r2SCAN+rVV10 predicts that Nb3MnS6 [P3m1, No. 156] has a net spin moment of 0.08 μB/atom.